Within transition-state theory on r2SCAN+rVV10, one CO2 molecule in amorphous SiO2 with one OH group per six Si atoms (Si36O75H6 model) (remark: not checked against measurements; the glass is a bond-switching model; uncertain by an order of magnitude or more; a real film may be far more permeable; in some cells a lower path may be missing) is found to have a decadic logarithm of the gas permeability coefficient in mol/(m s Pa), low-concentration limit, 200 °C, median of 5 model cells of -20.9 and a decadic logarithm of the gas permeability coefficient in mol/(m s Pa), low-concentration limit, 400 °C, median of 5 model cells of -19.2.
One N2 molecule in organosilicate glass (SiCOH) with two methyl groups to three Si (modelled as Si27C18O45H54) (at one cell's bottleneck, centred 2 Å from the nearest atom of the undisturbed glass, closest contact N to H 2.61 Å) was studied in transition-state theory on r2SCAN+rVV10 (remark: not checked against measurements; the glass is a bond-switching model; the top is approximate, as no saddle converged; uncertain by an order of magnitude or more; a real film may be far more permeable), where its log₁₀[P/(mol m⁻¹ s⁻¹ Pa⁻¹)] (that cell, dilute gas, 25 °C) equals -15.1, its log₁₀[P/(mol m⁻¹ s⁻¹ Pa⁻¹)] (that cell, dilute gas, 200 °C) equals -14.6 and its log₁₀[P/(mol m⁻¹ s⁻¹ Pa⁻¹)] (that cell, dilute gas, 400 °C) equals -14.3.